Crystal & Space group & System & Theory & Result \\
\hline
Ge1 Si5 & I$\bar{4}$m2 & -1.5% biaxial strain in the (110) plane, other dimensions held & PBEsol & minimum optical phonon frequency ω$_{min}$ at the Γ point (imaginary modes negative) 101.2 cm⁻¹ \\
hcp zinc metal & P6$_{3}$/mmc & +2% uniaxial strain along [0001] & PBEsol & minimum optical phonon frequency ω$_{min}$ at the Γ point (imaginary modes negative) 71.22 cm⁻¹ \\
rhombohedral germanium monotelluride & - & -1% biaxial strain in the (0001) plane & PBE & minimum optical phonon frequency ω$_{min}$ at the Γ point (imaginary modes negative) 104.1 cm⁻¹ \\
Ga2 In3 P5 & R3m & - & SevenNet-0 (machine-learned potential) & minimum optical phonon frequency ω$_{min}$ at the Γ point (imaginary modes negative) 40.80 cm⁻¹ \\
Hg1 S2 Zn1 & P3m1 & - & PET-OMat-S (machine-learned potential) & minimum optical phonon frequency ω$_{min}$ at the Γ point (imaginary modes negative) 21.93 cm⁻¹ \\
O2 Sb1 Tl1 & P4mm & - & PBE+D3(BJ) & minimum optical phonon frequency ω$_{min}$ at the Γ point (imaginary modes negative) 79.51 cm⁻¹; one-third of the trace of the high-frequency dielectric tensor 7.412; n$_{∞}$ (orientational average) 2.723 \\
Mn2 Ni3 Pd2 Pt1 & Pmm2 & - & PET-OMat-S (machine-learned potential) & minimum optical phonon frequency ω$_{min}$ at the Γ point (imaginary modes negative) 103.6 cm⁻¹ \\
MgBeTe4 & P21/c & - & PET-OMAD-S (machine-learned potential) & minimum optical phonon frequency ω$_{min}$ at the Γ point (imaginary modes negative) 54.65 cm⁻¹ \\
lead metastannate & P4mm & - & WC & minimum optical phonon frequency ω$_{min}$ at the Γ point (imaginary modes negative) -34.61 cm⁻¹ \\
Mo7 Ti1 & P2/m & - & PET-OMAD-S (machine-learned potential) & minimum optical phonon frequency ω$_{min}$ at the Γ point (imaginary modes negative) 113.2 cm⁻¹ \\
Zn2SbI & P3m1 & - & PBE+D3(BJ) & minimum optical phonon frequency ω$_{min}$ at the Γ point (imaginary modes negative) 17.80 cm⁻¹ \\
indium(III) arsenide & - & -3% biaxial strain in the (001) plane & PBEsol+D3 & minimum optical phonon frequency ω$_{min}$ at the Γ point (imaginary modes negative) 223.1 cm⁻¹ \\